Computed values

When Au impurity at the Σ9 (221)[11̄0] symmetric tilt grain boundary in body-centered cubic Mo (area per solute atom of 0.89 nm²) is calculated with DFT (PBEsol) (remark: the same calculation in r2SCAN missed its lab check), the segregation energy from a substitutional site in bulk Mo (negative if bound) (most stable site) is -1.43 eV.
When interfacial Bi at coincident Mo(110)/TiN(001) (solute replacing the most compressed Mo atom, one per 0.84 nm², 12:10 surface-cell coincidence, 26.2° rotation, strain on TiN -1.9% and -4.1%) is calculated with DFT (r2SCAN) (remark: not checked against measurements; an idealized interface, with no sites tried inside the TiN), the segregation energy from a substitutional site in bulk Mo (negative if bound) is -0.34 eV.
We ran RPBE on Zn-segregated Mo(110)/Ti(0001) coincidence interface (solute coverage 1 atom per 1.05 nm², 15:14 coincidence cell, 0.4° rotation, Ti strained 1.4% and -0.6%) (remark: not checked against measurements; an idealized interface, with no sites tried inside the Ti; the partner has distorted; may depend strongly on the coverage) and found that its segregation energy from a substitutional site in bulk Mo (negative if bound) (most stable site) is -0.88 eV.